Computed values

At the BLYP level, TlSe-type TlInTe2 (remark: doubtful: it includes the strain energy of another functional's geometry) shows a formation energy of -0.4 eV per atom.
According to r2SCAN meta-GGA, the (001) surface of InCl [No. 63] (11.2 Å film) has an EA of 3.2 eV.
According to DFT-LDA, a (110) film of WSi2 (about 9 Å thick, with Mo for the outermost W) has a calculated band gap E_g of 0.0 eV.
At the DFT (PBEsol) level, Zr2Fe3Ga [No. 194] shows a cell length a of 4.951 Å and a lattice parameter c of 8.052 Å.